DFT results

| compound | space group | system | functional | remark | result |
|---|---|---|---|---|---|
| CoMgRuTa | F-43m, no. 216 | - | r²SCAN+rVV10 | - | mean density of states in a window of roughly ±0.2 eV centred on EF 0.130 states/eV per atom |
| C40 Si2V | - | under biaxial strain of +1% in the (11-20) plane | DFT-r2SCAN | - | mean density of states in a window of roughly ±0.2 eV centred on EF 0.560 states/eV per atom; energy relative to the unstrained structure 3.804 meV atom⁻¹; mean in-plane stress σ∥ (positive = tensile) 4.702 GPa |
| Si2Ta2VZr | Cm, no. 8 | - | HSEsol | - | mean density of states in a window of roughly ±0.2 eV centred on EF 0.548 states/eV per atom |
| Al2Au2BaMg | P-3m1, no. 164 | - | HISS+SOC | - | mean density of states in a window of roughly ±0.2 eV centred on EF 0.324 states/eV per atom |
| Sc3AuZn3Si2 | P-62m | - | BEEF-vdW | - | mean density of states in a window of roughly ±0.2 eV centred on EF 0.277 states/eV per atom |
| Ga2TaZr3 | Fmm2, no. 42 | - | DFT-PBEsol | doubtful: the average over energy may be far from the value at the Fermi level itself, and can even change the other way | mean density of states in a window of roughly ±0.2 eV centred on EF 0.720 states/eV per atom |
| AgAlCuZn | P4mm, no. 99 | - | HISS+SOC | - | mean density of states in a window of roughly ±0.2 eV centred on EF 0.160 states/eV per atom; mean Fermi velocity ⟨vF⟩ 13.16 10⁵ m/s |
| CGaTa2 | R-3m, no. 166 | - | DFT-r2SCAN | - | mean density of states in a window of roughly ±0.2 eV centred on EF 0.459 states/eV per atom; mean Fermi velocity ⟨vF⟩ 5.238 10⁵ m/s; directionally averaged bare plasma frequency 5.341 eV; ħω_p,ab 5.441 eV; ħω_p,c 5.137 eV; product of resistivity and electron mean free path, averaged over directions 11.02 10⁻¹⁶ Ω m² |
| GaMn2Ti | Fm-3m, no. 225 | under biaxial strain of -1.2% in the (001) plane | DFT-PBEsol | - | mean density of states in a window of roughly ±0.2 eV centred on EF 0.549 states/eV per atom; mean Fermi velocity ⟨vF⟩ 1.948 10⁵ m/s; spin polarisation in the vicinity of the Fermi level -84.01 %; largest on-site spin moment 1.748 μB; energy relative to the unstrained structure 2.792 meV atom⁻¹; mean in-plane stress σ∥ (positive = tensile) -2.966 GPa |
| Au2PdSn4 | R-3m, no. 166 | uniaxial ε_[0001] = +3%, ε⊥ = 0 | DFT-r2SCAN | - | mean density of states in a window of roughly ±0.2 eV centred on EF 0.399 states/eV per atom; energy relative to the unstrained structure 6.935 meV atom⁻¹; uniaxial stress σ (positive in tension) 3.128 GPa |
| CuLuNO | P4/mmm, no. 123 | - | vdW-DF2 | - | mean density of states in a window of roughly ±0.2 eV centred on EF 0.492 states/eV per atom; mean Fermi velocity ⟨vF⟩ 3.650 10⁵ m/s |
| Al5PdTi | P4/mmm, no. 123 | - | MS2 | - | mean density of states in a window of roughly ±0.2 eV centred on EF 0.476 states/eV per atom |
| HgMn2Y | R3m, no. 160 | - | PBEsol+SOC | doubtful: a missing or small moment may come from starting with too little spin, or none | mean density of states in a window of roughly ±0.2 eV centred on EF 1.108 states/eV per atom; largest on-site spin moment 0.005 μB |
| Ir3MoRu3Ti | P4mm, no. 99 | - | DFT-HSE06 | - | mean density of states in a window of roughly ±0.2 eV centred on EF 0.638 states/eV per atom |
| BaSiZn2 | R-3m, no. 166 | lattice fixed to that of BaCu2Si | DFT (LDA) | - | mean density of states in a window of roughly ±0.2 eV centred on EF 0.518 states/eV per atom; mean Fermi velocity ⟨vF⟩ 5.130 10⁵ m/s |
| Ga4GeBi2Se | I-42m | - | DFT (LDA) | - | mean density of states in a window of roughly ±0.2 eV centred on EF 0.062 states/eV per atom |